With r2SCAN+rVV10, we obtain for orthorhombic K1 Pd1 Rb1 Te2 (#44) (remark: without LO-TO splitting) a top zone-centre optical mode of 196 cm-1.
Calculations on cubic Bi1 Lu1 O6 Ra2 (#225) with a calculation of effective masses (r2SCAN on HSE06's structure, without spin-orbit coupling) yield a lowest hole effective mass in any crystal direction of 1.30 mₑ, a hole effective mass in the heaviest direction of 1.30 mₑ, an energy separation to the next band at the valence band maximum of 0.18 eV, a minimum energy separation to the next conduction band for states near the CBM of 3.46 eV and a smallest energy separation to the next band among states near the valence band maximum of 0.00 eV.
Calculations on LaSi3N5 (P212121) with DD-r2SCANH with spin-orbit coupling yield a minimum direct energy gap less the fundamental gap with the dielectric-dependent hybrid DD-r²SCANH of 0.07 eV.
Calculations on tetragonal F9 Hg6 P1 Te4 (#87) (gap: HSE06, wavelength: 589, thickness: 500) with r2SCAN with spin-orbit coupling, by independent particles and with the shift to HSE06's gap, at long wavelengths yield an index of refraction n(λ → ∞) at the independent-particle level with spin-orbit effects of 2.24 and a long-wavelength birefringence in the independent-particle approximation with spin-orbit coupling of 0.011.
Calculations on defect chalcopyrite HgIn2Se4 with r²SCAN yield a density of 6.02 g/cm^3, a decomposition energy (negative if stable) of -28 meV atom⁻¹ and an atomization energy per atom of 2.79 eV per atom. In the lab, HgIn2Se4 (I-4) shows a density of 6.3 g/cm³ (defect chalcopyrite).
Calculations on BeP2N4 (Fd-3m) with HSE yield a calculated band gap of 5.02 eV.
Calculations on Th3Be2Ge3H (P-62m) with r²SCAN yield a magnetization M of 0.00 μ_B/atom.
Calculations on LaAcBr6 (P-6) with DD-r2SCANH with spin-orbit coupling yield a calculated band gap of 5.71 eV.
Calculations on KSnSb (R-3m) with r2SCAN+rVV10 yield a density of 4.29 g/cm^3, a decomposition energy (negative if stable) of -47 meV atom⁻¹ and an atomization energy per atom of 2.83 eV per atom.
Calculations on rhombohedral Hg3 O4 S3 (#160) with GLLB-SC yield a calculated GLLB-SC direct–fundamental gap difference of 0.04 eV.
With HSE06+D3, we obtain for monoclinic O4 Se1 Te1 (#4) a calculated lowest direct bandgap of 4.29 eV and a density of 5.34 g/cm^3. Experimentally, O4 Se1 Te1 (Cc) has a density of 4.927 g/cm³ (X-ray diffraction).
With PBEsol, from the optical spectrum, we obtain for Sc2PtAu (P4/mmm) (wavelength: 633, thickness: 10) a plasma frequency of the conduction electrons of 6.37 eV.